Simulation summary

formula; functional; remark; result
single-layer InSe contacted by W(110); r2SCAN+rVV10; the sheet didn't stay whole; "unrelaxed work of separation 4.73 J/m²; spacing 1.96 Å; work function of the contact 5.03 eV; change of vacuum level on adding the sheet 0.315 eV"
Al(100)/Cu6Sn5(110); r2SCAN+rVV10; -; "work of separation 1.81 J/m²; shortest distance across 2.44 Å; contact potential -0.120 eV"
GdNbO4(010) with a Te(10-10) overlayer; r2SCAN+rVV10 with HSE06 band edges; 4f levels left out; "valence offset (film less substrate) 3.68 eV; conduction offset (film less substrate) -1.09 eV"
P4/nmm SrHCl(001) on Fd-3m Ge(100); r2SCAN+rVV10; -; "work of separation 0.326 J/m²; shortest distance across 3.57 Å; interface dipole 0.532 eV"
hexagonal MoS2(0001)/ScAl3N4(010) [wurtzite (11-20)]; r2SCAN+rVV10; -; "work of separation 0.444 J/m²; shortest distance across 2.87 Å; interface dipole 0.262 eV"
Al2O3–AuSc interface; DFT-r2SCAN; a learned potential made the glass; "work function of the parted electrode 3.19 eV; unrelaxed work of separation 2.61 J/m²"
NiSi(001) on Ca4P2O(001); r2SCAN+rVV10 with HSE06 band edges; this method failed a lab check: a barrier's change between two metals on one substrate; "electron barrier 0.365 eV; hole barrier 1.67 eV"
Pm-3m YAg(100) on Cmc21 Gd3GaO6(110); r2SCAN+rVV10; this method failed a lab check: work of separation; work of separation 1.86 J/m²